Calculated properties

| Formula | Space group | Theory | Theoretical Eg^dir [eV] |
|---|---|---|---|
| SbNOF6 | P21, no. 4 | HSE06 | 5.11 |